crystal & symmetry & method & result \\
\hline
Cu2Zn4Ni & I4/mmm, #139 & vdW-DF-cx & density of states within about 0.2 eV of the Fermi level 0.290 states/eV per atom \\
Y2Ru3Ni & R-3m & LDA & volume 16.2 Å³ per atom \\
Mg2CaNP & P4/mmm, #123 & r2SCAN & onset of strong absorption (10 per μm) 1.944 eV; reflectance at 589 nm 28.61 %; refractive index at 589 nm 3.197; extinction coefficient at 589 nm 0.545; refractive index at 193 nm 1.367; extinction coefficient at 193 nm 2.065 \\
ZnMnO2 & P-4m2, #115 & LDA (VWN) & density of states within about 0.4 eV of the Fermi level 0.202 states/eV per atom; spin polarisation near the Fermi level 90.18 %; largest spin moment on one atom 4.171 μB \\